First-principles data

Formula & System & Functional & Remark & Result \\
\hline
silicon-rich hydrogenated amorphous silicon nitride (SiN:H) with 13% H (modelled as Si52N56H16) & reaction Si-N + NH3 → Si-NH2 + H-N of one molecule with one Si-N bond, lowest found in a search over such bonds & rev-vdW-DF2 on r2SCAN+rVV10 geometries & barely checked against measurements; the glass is a bond-switching model; probably about 0.2 eV too low, to judge by coupled cluster on molecules & E_TS (vs. free gas + empty glass) 0.14 eV \\
an isolated pair of neutral P and Y atoms & lowest electronic state found, positive if the Y end is positive & scalar-relativistic r2SCAN & - & dipole moment at a separation of 0.5 Å 3.48 D; dipole moment at a separation of 0.6 Å 4.39 D; dipole moment at a separation of 0.7 Å 4.26 D; dipole moment at a separation of 0.8 Å 3.48 D; dipole moment at a separation of 0.9 Å 2.82 D; dipole moment at a separation of 1 Å 2.58 D \\
Ni(CH3N(CH3)CHCH(CH3)O)(dmap) adsorbed on Si-terminated NiSi2(111) & dmap: 1-dimethylamino-2-propoxide & rev-vdW-DF2 & - & Ni–N bond distance in the adsorbate 2.10 Å; largest C-N bond length inside the adsorbate 1.51 Å; Ni–C bond distance in the adsorbate 2.02 Å \\
reaction of the Cl⁻ anion with WO₂(OH)–OWO₂OH (model compound for WO₃) that cleaves the W–O linkage in water & 3 further explicit waters, etchant at 1 mol/L, a path on which the metal first binds the new group & ωB97M-V/C-PCM//B3LYP-D4 & this method missed its lab check; includes the metal's uptake of water; the metal may hold too few waters; forms with a further bridge, which can be much lower, were left out & relative Gibbs energy of the pre-reactive complex (25 °C, separated reactants as zero) -19.2 kJ/mol; ΔG of TS1 for W-Cl bond formation at 25 °C with respect to the separate reactants -13.7 kJ/mol; ΔG of the first intermediate (bond unbroken, new non-aqua ligand on the metal) vs. separated reactants at 25 °C -64.3 kJ/mol; relative Gibbs energy of TS2 (hydrogen transfer, 25 °C, separated reactants as zero) -18.3 kJ/mol; Gibbs energy of the 2nd intermediate with respect to the infinitely separated reactants at 25 °C (bond retained, new group other than water coordinated to the metal) -26.0 kJ/mol; ΔG(separated reactants → W-O cleavage TS3) at 25 °C -10.0 kJ/mol \\